In₅N₂As₃ [Imm2] was studied in PBEsol, where its lowest optical phonon frequency at Γ (imaginary shown as negative) equals 42.50 1/cm. Within r2SCAN+D3(BJ)-ATM, CaO2 [Pna21] (-1% biaxial strain in the (001) plane) is found to have a lowest optical phonon frequency at Γ (imaginary shown as negative) of 138.3 1/cm, a relative permittivity εr (electronic contribution, averaged over directions) of 3.235 and a polarization-averaged long-wavelength refractive index of 1.798. When unstrained CaO2 (tetragonal, I4/mmm) is measured, the refractive index is 1.895 (at 589 nm).